First-principles data

Crystal & Symmetry & Functional & Shear modulus [GPa] & Modulus of elasticity [GPa] & Poisson's ratio ν & Calculated density [g/cm3] & Inverse volume compressibility [GPa] & A^U \\
\hline
YCu$_3$Au$_2$ & #191 & DFT (r2SCAN) & 46.4 & 124 & 0.34 & 11.1 & 129 & 0.15 \\